Crystal, Symmetry, System, Theory, Remark, Specific surface energy [J/m^2]
ordered Mg0.5Zn0.5O, R-3m, "(10-10) surface, 3.5 Å thick", MACE-MPA-0+D3(BJ) (machine-learned potential), -, 1.81
PdAu3, C2/m, "(100) surface, 4.7 Å film", EAM (force field), -, 1.03
TiTaC2, R-3m, "(11-20) surface, 9.3 Å thick", GGA-PBEsol, -, 3.91
LiAuSn2, P-3m1, "(10-10) surface, 3.8 Å film", r²SCAN, doubtful: it includes the strain energy of another functional's geometry, 0.56
Y2CdZrO6, P2_1/c, "(001) surface, 5.8 Å thick", MACE-MPA-0 (machine-learned potential), -, 1.01
CoSi2, P4/mmm, "(110) surface, 9.5 Å film", PET-OMat-S (machine-learned potential), -, 1.04
BaAu2PbO4, C2/m, "(010) surface, 9.5 Å thick", SevenNet-l3i5 (machine-learned potential), -, 0.29
chromatite (calcium chromate), -, "(110) surface, 10.4 Å thick", r²SCAN+rVV10, doubtful, 0.68